Computed values

Within GGA-PBEsol, ordered W0.75Mo0.25O3 [Pmmm] (under biaxial strain of -1.6% in the (010) plane) is found to have a calculated VBM–CBM gap of 0.3 eV.